When F12Ga3KRb2 [R-3m] is calculated with r2SCAN, the electron effective mass in the ab plane is 0.54 m0 and the electron effective mass along [001] is 0.63 m0.